First-principles data

When the vacancy–tin complex (Va$_{Ga}$–Sn$_{In}$) in IGZO [P2/m, No. 10] (alloy with ordered site occupancy) is calculated with PBE0, the (−1/−2) CTL above the VBM is 1.69 eV.
We ran HSE06 on substitutional yttrium on the barium site (Y$_{Ba}$) in barium hexafluorotitanate [R$\bar{3}$m, No. 166] (remark: further charges may be stable) and found that its (+1/0) CTL above the VBM is 5.35 eV and its (+1/0) CTL below the CBM is 1.36 eV.
We ran r²SCAN on the gallium–carbon complex (Ga$_{Si}$–C$_{O}$) in α-quartz silica (remark: C_O–Ga_Si(-3) may not be converged; C_O–Ga_Si can rearrange into a lower defect) and found that its (−2/−3) CTL above the VBM is 5.55 eV.
We ran HSE06 on the aluminum–aluminum complex (Al$_{Y}$–Al$_{Y}$) in C-type yttrium oxide and found that its (+1/0) CTL above the VBM is 1.21 eV, its (+1/0) CTL below the CBM is 4.45 eV, its (0/−1) CTL above the VBM is 5.19 eV and its (0/−1) CTL below the CBM is 0.46 eV.
When substitutional magnesium on the aluminum site (Mg$_{Al}$) in AlZnPSe [R3m, No. 160] is calculated with r2SCAN with HSE06 band edges (remark: further charges may be stable), the (0/−1) CTL above the VBM is 0.33 eV and the (0/−1) CTL below the CBM is 2.59 eV.
We ran HSE06 on a vacant lanthanum site (Va$_{La}$) in ZrCuSiAs-type ZnLaAsO [P4/nmm, No. 129] and found that its (0/−1) CTL above the VBM is 0.01 eV, its (0/−1) CTL below the CBM is 1.29 eV, its (−1/−2) CTL above the VBM is 0.06 eV, its (−1/−2) CTL below the CBM is 1.25 eV, its (−2/−3) CTL above the VBM is 0.14 eV and its (−2/−3) CTL below the CBM is 1.17 eV.
When In vacancy in ZnIn2Se2S2 [P1] (site 1a at 0.5 0.49 0.0) is calculated with HSE06 (remark: further charges may be stable), the (+3/+1) CTL above the VBM is 0.31 eV, the (+3/+1) CTL below the CBM is 1.87 eV, the (+1/−1) CTL above the VBM is 1.14 eV, the (+1/−1) CTL below the CBM is 1.04 eV, the (−1/−2) CTL above the VBM is 1.52 eV and the (−1/−2) CTL below the CBM is 0.66 eV.
We ran DD-RSH-CAM on O vacancy in MgGa4O7 [C2/c] (site 4e at 0 0.45 0.25) (remark: further charges may be stable) and found that its (+2/0) CTL above the VBM is 4.50 eV and its (+2/0) CTL below the CBM is 1.99 eV.
When C on O's site in Al17O21N3 [P1] (site 1a at 0.15 0.9 0.17) is calculated with HSE06 (remark: further charges may be stable), the (0/−1) CTL above the VBM is 2.07 eV, the (0/−1) CTL below the CBM is 3.80 eV, the (−1/−2) CTL above the VBM is 3.46 eV and the (−1/−2) CTL below the CBM is 2.41 eV.
We ran HSE06 on substitutional aluminum on the tin site (Al$_{Sn}$) in kesterite SnZnAg$_{2}$Te$_{4}$ and found that its (0/−1) CTL above the VBM is 0.04 eV and its (0/−1) CTL below the CBM is 0.84 eV.
We ran r²SCAN on the boron–boron complex (B$_{C}$–B$_{C}$) in 3C-silicon carbide [F$\bar{4}$3m, No. 216] and found that its (+1/0) CTL above the VBM is -0.03 eV, its (0/−1) CTL above the VBM is 0.78 eV and its (−1/−2) CTL above the VBM is 1.36 eV.
When Se vacancy in Mg2GeSe4 [Pnma] (site 8d at 0.17 0.52 0.25) is calculated with r2SCAN with HSE06 band edges (remark: further charges may be stable), the (+2/+1) CTL above the VBM is 0.71 eV, the (+2/+1) CTL below the CBM is 1.72 eV, the (+1/0) CTL above the VBM is 0.77 eV and the (+1/0) CTL below the CBM is 1.66 eV.
We ran r2SCAN with HSE06 band edges on substitutional silicon on the nitrogen site (Si$_{N}$) in wurtzite-derived Mg$_{2}$PN$_{3}$ (8b site (0.14, 0.2, 0.55)) and found that its (+3/+2) CTL above the VBM is 0.51 eV, its (+3/+2) CTL below the CBM is 4.55 eV, its (+2/+1) CTL above the VBM is 1.26 eV, its (+2/+1) CTL below the CBM is 3.80 eV, its (+1/0) CTL above the VBM is 1.49 eV and its (+1/0) CTL below the CBM is 3.58 eV.
We ran HSE06 on a native oxygen interstitial (O$_{i}$) in Zr$_{3}$Ca$_{2}$O$_{8}$ [C2/m, No. 12] (remark: further charges may be stable) and found that its (+2/+1) CTL above the VBM is 1.14 eV, its (+2/+1) CTL below the CBM is 4.25 eV, its (+1/0) CTL above the VBM is 1.17 eV, its (+1/0) CTL below the CBM is 4.22 eV, its (0/−2) CTL above the VBM is 3.06 eV and its (0/−2) CTL below the CBM is 2.34 eV.
When substitutional niobium on the titanium site (Nb$_{Ti}$) in Ti$_{4}$Ag$_{2}$O$_{9}$ [C2/m, No. 12] (site multiplicity 4, Wyckoff letter i, coordinates 0.39, 0, 0.14) is calculated with HSE06 (remark: further charges may be stable), the (+1/0) CTL above the VBM is 2.59 eV and the (+1/0) CTL below the CBM is 0.58 eV.
When the hydrogen–molybdenum complex (H$_{i}$–Mo$_{W}$) in tungstenite (tungsten disulfide) [P6$_{3}$/mmc, No. 194] is calculated with HSE06, the (+1/0) CTL above the VBM is 0.79 eV, the (+1/0) CTL below the CBM is 0.72 eV, the (0/−1) CTL above the VBM is 1.15 eV and the (0/−1) CTL below the CBM is 0.36 eV.